Calculated properties

- zinc-blende GeSi in F-43m, Y on Ge's site: DD-RSH-CAM transition level above valence band (+1/0) 0.18 eV, transition level below conduction band (+1/0) 0.83 eV, transition level above valence band (0/-1) 0.24 eV, transition level below conduction band (0/-1) 0.77 eV
- Ir₃Co₃Mo₂ in Amm2, orthorhombic: r2SCAN + SOC magnetic anisotropy constant 1.06 MJ/m³, magnetic anisotropy energy 0.23 meV per magnetic atom
- LaMnFeP2 in I-4m2: r2SCAN + SOC orbital moments (spins along [1 −1 0], Mn) 0.012 μB, orbital moments (spins along [1 −1 0], Fe) 0.063 μB, orbital moments (spins along c, Mn) 0.020 μB, orbital moments (spins along c, Fe) 0.060 μB
- Cu₄Pd₅Mn in P4/mmm, tetragonal: r2SCAN + SOC magnetic anisotropy constant -0.11 MJ/m³, magnetic anisotropy energy -0.092 meV per magnetic atom
- InSrAsO in P6₃mc, hexagonal: r2SCAN + SOC undoped Seebeck coefficient (a, 600 K) -490 μV/K, undoped Seebeck coefficient (c, 600 K) -1062 μV/K
- SrTiTeO6 in P312: r2SCAN rms displacement at 298 K (Sr, c) 0.076 Å, rms displacement at 298 K (Sr, perpendicular to c) 0.097 Å, rms displacement at 298 K (Ti, c) 0.101 Å, rms displacement at 298 K (Ti, perpendicular to c) 0.066 Å, rms displacement at 298 K (Te, c) 0.076 Å, rms displacement at 298 K (Te, perpendicular to c) 0.061 Å
- antiperovskite PdNi₃N: r2SCAN spin wave stiffness 650 meV Å², exchange stiffness 9.3 pJ/m
- BaYAuSe3 in Cmcm, 197Au Mössbauer spectrum: r2SCAN+rVV10 quadrupole splitting (Au) -1.00 mm/s, field gradient Vzz (Au) -8.34 ×10²¹ V/m², field gradient's asymmetry (Au) 0.92